First-principles data

KLiZnO2 in C2/m by r2SCAN => average electron effective mass 0.41 mₑ
Ca2Ti3O8 in C2/m, monoclinic by r2SCAN => average electron effective mass 2.30 mₑ
Ac2ScGaO6 in Fm-3m, cubic by r2SCAN => average electron effective mass 0.48 mₑ
BaAgCmSe3 in Cmcm by r2SCAN+rVV10 => average electron effective mass 0.78 mₑ
scheelite-type yttrium orthovanadate by r2SCAN => average electron effective mass 3.80 mₑ
Fr2TlInCl6 in Fm-3m, cubic by r2SCAN+rVV10 => average electron effective mass 0.39 mₑ
NiCrO4·H2O in C2/c, monoclinic by r2SCAN+U => average electron effective mass 3.90 mₑ
La3PS6 in Cmc2_1, orthorhombic by r2SCAN+rVV10 => average electron effective mass 2.60 mₑ
AgF in P-6m2 by r2SCAN => average electron effective mass 0.40 mₑ
SrMgSF2 in P4mm, tetragonal by r2SCAN => average electron effective mass 0.45 mₑ
(N2H6)(BF4)2 in P-1, triclinic by r2SCAN+rVV10 => average electron effective mass 1.70 mₑ
C4H4Cl6Ga2N2 in P2_1/c, monoclinic by r2SCAN+rVV10 => average electron effective mass 28.00 mₑ
cobalt niobate in C2/m, monoclinic by r2SCAN+U => average electron effective mass 1.70 mₑ
Ba6Mn5O16 in Cmce, orthorhombic by r2SCAN+U => average electron effective mass 24.00 mₑ
potassium tetraperoxoniobate in I-42m, tetragonal by r2SCAN => average electron effective mass 3.30 mₑ
Li2ScNpSe4 in P2/m, monoclinic by r2SCAN => average electron effective mass 0.48 mₑ